Computed values

| Compound | Symmetry | Case | Functional | Remark | Substitution energy [eV] |
|---|---|---|---|---|---|
| ThIr3B2 | No. 191 | Ir-site Pd, substituted fraction x = 1/18 | GGA-PBEsol | - | 0.42 |
| ScHf5 | No. 189 | Sc-site Nb, substituted fraction x = 1/6 | GGA-PBEsol | - | 0.67 |
| TiTaC2 | No. 166 | Ti-site vanadium, substituted fraction x = 1/7 | PET-OMat-S (machine-learned potential) | - | 1.24 |
| GeSi2N4 | No. 6 | Ge-site B (site 1 of 2), substituted fraction x = 1/4 | SevenNet-0 (machine-learned potential) | - | -0.07 |
| Zr2N | P42/mnm | P substituting for N, 1 in 8 | GGA-PBEsol | - | 2.07 |
| PdCoIr2Si8 | No. 65 | Ir-site Fe, substituted fraction x = 1/4 | PW91 | doubtful: it includes the strain energy of another functional's geometry | 0.91 |
| FeCu4Al5 | No. 123 | Fe-site Ru, substituted fraction x = 1/4 | PET-OMat-S (machine-learned potential) | - | -0.65 |
| PdS2 | No. 61 | Pd-site Au, substituted fraction x = 1/8 | MACE-MPA-0 (machine-learned potential) | doubtful: it includes the strain energy of another functional's geometry | 1.01 |